DFT results

crystal, case, method, remark, result
hydroxylated m-ZrO2(-111) surface (4.5 bridging OH/nm²), "reaction O-H* + MoCl5 → O-MoCl4* + HCl at a full inhibitor layer of (dimethylamino)trimethylsilane (bound by SiMe3(NMe2) + H* → SiC3H9* + C2H7N; 3.0 per nm²), supercell area of 1.33 nm²", HSE06-D3(BJ)//r2SCAN+rVV10, "not checked against measurements; a surface atom is drawn up, over an unknown barrier; other bonds change too", ΔE_rxn (separated reactants → separated products) -0.63 eV
RhF6* + H* → RhF5* + HF* step on the (111) surface of Rh, -, rev-vdW-DF2, this method puts whole depositions too far uphill, ΔE of reaction with adsorbates at infinite separation -0.99 eV